First-principles data

PET-OMat-S (machine-learned potential) predicts that Si3Sn (space group No. 156) (-1.6% biaxial strain in the (0001) plane) has an E_strained − E_unstrained of 5.944 meV per atom and an average in-plane stress (σ_xx + σ_yy)/2 (tensile > 0) of -2.556 GPa.
PET-OMAD-S (machine-learned potential) predicts that AlAs2B (space group No. 160) (-2.25% biaxial strain in the (0001) plane) has an E_strained − E_unstrained of 10.46 meV per atom and an average in-plane stress (σ_xx + σ_yy)/2 (tensile > 0) of -4.372 GPa.
PBEsol+D3(BJ) gives NaO2Tl (space group No. 166) (-3% biaxial strain in the (0001) plane, other dimensions held) an E_strained − E_unstrained of 19.82 meV per atom and an average in-plane stress (σ_xx + σ_yy)/2 (tensile > 0) of -8.582 GPa.
GFN1-xTB (tight binding) predicts that InP (-0.75% biaxial strain in the (111) plane) has an E_strained − E_unstrained of 1.136 meV per atom and an average in-plane stress (σ_xx + σ_yy)/2 (tensile > 0) of -0.924 GPa.